Simulation summary

1. AsCuNiO (space group P4/nmm, tetragonal): r²SCAN (remark: doubtful) density of electronic states g(E) within roughly 0.2 eV on either side of the Fermi level 0.599 states/eV per atom
2. KNp₂Te₆ (space group Immm, orthorhombic), +2% isotropic strain within the (001) plane: r²SCAN+SOC density of electronic states g(E) within roughly 0.2 eV on either side of the Fermi level 0.592 states/eV per atom, highest atom-resolved orbital moment mL in absolute value 1.476 Bohr magnetons
3. CuS₃Ti (space group P2₁/m, monoclinic): rev-vdW-DF2 density of electronic states g(E) within roughly 0.2 eV on either side of the Fermi level 0.360 states/eV per atom
4. Ag₂NbTa₃W₂ (space group Pmm2, orthorhombic): r²SCAN density of electronic states g(E) within roughly 0.2 eV on either side of the Fermi level 0.828 states/eV per atom
5. Sc2TiO (space group P63/mmc), +2% biaxial strain in the (0001) plane: PBEsol density of electronic states g(E) within roughly 0.2 eV on either side of the Fermi level 0.861 states/eV per atom, energy difference ΔE with respect to the unstrained lattice 9.406 meV per atom, avg. in-plane stress (+ = tension) 4.902 GPa
6. Al₆Ga₂Mn (space group P-62m, hexagonal), -1% uniaxial strain parallel to [0001]: BLYP density of electronic states g(E) within roughly 0.2 eV on either side of the Fermi level 0.302 states/eV per atom
7. As₃Ir₄Lu₂Mn (space group P-4m2, tetragonal): HSE06 (remark: not the ground state) density of electronic states g(E) within roughly 0.2 eV on either side of the Fermi level 0.316 states/eV per atom, spin polarization ratio near the Fermi energy -28.23 %, maximum site-projected spin moment 3.724 Bohr magnetons
8. Fe₇TaZr (space group Cm, monoclinic): SCAN+rVV10 density of electronic states g(E) within roughly 0.2 eV on either side of the Fermi level 0.645 states/eV per atom, spin polarization ratio near the Fermi energy -26.19 %, maximum site-projected spin moment 2.441 Bohr magnetons
9. AlB2-type B₂Pu (space group P6/mmm, hexagonal): HSE06 (remark: not the ground state) density of electronic states g(E) within roughly 0.2 eV on either side of the Fermi level 0.457 states/eV per atom, spin polarization ratio near the Fermi energy 24.82 %, maximum site-projected spin moment 4.326 Bohr magnetons
10. La4AsPTe2 (space group Pmm2), -2% biaxial strain in the (001) plane: r²SCAN+SOC density of electronic states g(E) within roughly 0.2 eV on either side of the Fermi level 0.333 states/eV per atom
11. Al₃CuRu (space group I4mm, tetragonal): WC density of electronic states g(E) within roughly 0.2 eV on either side of the Fermi level 0.279 states/eV per atom
12. Ni₃Pb₄Pt₂ (space group P3m1, trigonal): HSE06 density of electronic states g(E) within roughly 0.2 eV on either side of the Fermi level 0.368 states/eV per atom
13. Ag5Al (space group Cmmm): PBEsol density of electronic states g(E) within roughly 0.2 eV on either side of the Fermi level 0.290 states/eV per atom
14. Cl₄InOW (space group C2/m, monoclinic): r²SCAN+rVV10 (remark: doubtful: the average over energy may be far from the value at the Fermi level itself, and can even change the other way) density of electronic states g(E) within roughly 0.2 eV on either side of the Fermi level 0.790 states/eV per atom
15. Ag₂Ga₂ScSr (space group P-3m1, trigonal), +0.75% uniaxial strain parallel to [0001]: r²SCAN-L density of electronic states g(E) within roughly 0.2 eV on either side of the Fermi level 0.520 states/eV per atom, energy difference ΔE with respect to the unstrained lattice 0.242 meV per atom, stress along the uniaxial loading direction (positive for tension) 0.627 GPa
16. AlTaW₆ (space group R-3m, rhombohedral): r²SCAN density of electronic states g(E) within roughly 0.2 eV on either side of the Fermi level 0.571 states/eV per atom, Hill shear modulus 112.0 GPa, E_Hill 295.6 GPa, single-crystal elastic constant C11 445.2 GPa, single-crystal elastic constant C12 205.5 GPa, single-crystal elastic constant C13 173.7 GPa